Computed values

Formula, Symmetry, Case, Theory, Remark, Result
Ag2HgGeS3Te, Cm, "(010) surface, 8.0 Å film", DFT (PBEsol), -, ionization potential (IP) 5.80 eV
Cu6InZn6, #12, "neutral Cu_Zn defect (site 3 of 3), supercell of 26 atoms", r2SCAN+SOC, -, DOS near E_F (about ±0.4 eV) 0.236 states/eV per atom
LuNaSe2, #166, -, DFT (PBEsol), -, E_form -1.66 eV per atom
Cu2GePd6, #12, "Ga_Ge defect, 1 in every 4 substituted", DFT (r2SCAN), -, substitutional energy -0.49 eV
CMoNTa, #164, "neutral O_i defect, supercell of 32 atoms", PBEsol+DMFT, -, largest long-lived d-shell local moment in the paramagnetic state 0.144 μB; largest equal-time local magnetic moment of any d shell 1.742 μB
C2MoW3, #10, "neutral Vac_C defect (site 2 of 4), supercell of 36 atoms", DFT (r2SCAN), -, mean radial displacement of the defect's first coordination shell (positive outward) -0.053 Å; largest host-atom relaxation distance 0.078 Å
BBe2F2H4NO3, #146, "neutral Be_i defect, 52-atom simulation cell, with respect to the elemental phases", HSE06+D3(BJ), doubtful: it includes the strain energy of another functional's geometry, defect formation enthalpy ΔH_f -0.50 eV
Mo3S9SeW2, -, ultrathin sheet, HISS, doubtful, ionization potential (IP) 6.29 eV
B1 AsIn, -, "Ag_In defect, 1 in every 16 substituted", hybrid DFT (HSE06), doubtful: this method may have relaxed the cell to another structure than the given one, DOS near E_F (about ±0.4 eV) 0.363 states/eV per atom
MgHfPd2, Fm-3m, "Zr substituting for Hf, 1 in 8", r2SCAN+rVV10, -, DOS near E_F (about ±0.4 eV) 0.564 states/eV per atom
Cu2SiTe4, #121, "neutral Vac_Cu defect, 35-atom simulation cell, with respect to the elemental phases", r2SCAN+SOC, doubtful: it includes the strain energy of another functional's geometry, defect formation enthalpy ΔH_f 0.91 eV
Al5As2GaP4, #8, -, hybrid DFT (HSE06), -, density 3.120 g/cm³; mean NN distance 2.381 Å; a-axis lattice constant 20.34 Å; lattice constant b 3.916 Å; cell length c 6.780 Å; angle β between the conventional lattice vectors a and c 109.4 degrees
Cs4Cl3Br, I4/mmm, "neutral Cl vacancy (site 1 of 2), 32-atom cell", DFT (r2SCAN), -, cell spin magnetic moment 1 μB; highest spin magnetic moment among all atomic sites 0.015 μB
BaS3Te, #62, "Pb_Ba defect, 1 in every 8 substituted", hybrid DFT (HSE06), -, calculated largest eigenvalue gap in the neighborhood of the Fermi level 2.727 eV; calculated highest occupied to lowest unoccupied eigenvalue gap 2.727 eV
Ge4Ni3Pd3Pt2Si4, #107, -, SCAN+rVV10, -, DOS near E_F (about ±0.4 eV) 0.276 states/eV per atom
infinite-layer CaCuO2, -, "Cl_O defect, 1 in every 16 substituted", DFT (LDA), doubtful: it includes the strain energy of another functional's geometry, substitutional energy 2.33 eV
Ir4Mg(110) surface, #87, t_film = 12.9 Å, hybrid DFT (HSE06), -, DOS near E_F (about ±0.2 eV) 0.536 states/eV per atom
layered perovskite O4RuSr2(001) surface, -, t_film = 6.3 Å, DFT (r2SCAN), -, work function Φ 2.56 eV
Cr2V3W3, -, "(010) surface slab, ~8 Å slab cut parallel to {110} of the tetragonal parent structure, with Mo occupying the outermost V sites", HSE12s, -, calculated E_gap 0.00 eV
AgPdZr, #194, -, SCAN+rVV10, -, DOS near E_F (about ±0.2 eV) 0.657 states/eV per atom
CoNi5(100) surface, #65, t_film = 10.4 Å, optB88-vdW, -, net magnetic moment μ 0.84 Bohr magnetons per atom
Ba2DySbS6, Fm-3m, -, MACE-MPA-0 (machine-learned potential), -, E_form -1.32 eV per atom
Mg3Zr4, #176, -, EAM (force field), -, isotropic shear modulus μ (Hill approximation) 32.19 GPa; E_VRH 86.70 GPa; elastic stiffness c11 133.9 GPa; elastic stiffness c12 77.99 GPa; elastic stiffness c13 62.28 GPa; elastic stiffness c33 178.1 GPa
Ba2InSe4, #11, -, DFT (PBEsol), -, DOS near E_F (about ±0.4 eV) 0.079 states/eV per atom
Hf2NTi2, #65, -, optB86b-vdW, -, calculated E_gap 0.00 eV
Ag4Al2La, -, "(100) surface slab, about 10 Å thick, orientation given in the ordered crystal's axes, with copper in place of the outermost silver", hybrid DFT (HSE06), -, calculated E_gap 0.00 eV
GaAl2PAs2, P3m1, "Mg substituting for Ga (next to 1 As and 3 P), 1 in 8", hybrid DFT (HSE06), -, calculated largest eigenvalue gap in the neighborhood of the Fermi level 1.980 eV; calculated highest occupied to lowest unoccupied eigenvalue gap 0.000 eV
Au7Sb3, #12, -, PET-OMAD-S (machine-learned potential), -, incompressibility 117 GPa
In2Ni4Sr, #140, -, MACE-MPA-0 (machine-learned potential), -, lowest zone-center optical phonon frequency (negative if imaginary) 63.30 cm⁻¹
Mo2N3Ta(10-10) surface, #162, t_film = 12.9 Å, GAM, -, work function Φ 3.71 eV
Cl3Pu, #176, "Ti_Pu defect, 1 in every 6 substituted", DFT (PBEsol), -, cell spin magnetic moment 26 μB; highest spin magnetic moment among all atomic sites 4.827 μB
HfPt6Sc, #123, "neutral Hf_Sc defect, 32-atom simulation cell, with respect to the elemental phases", DFT (r2SCAN), -, defect formation enthalpy ΔH_f -0.11 eV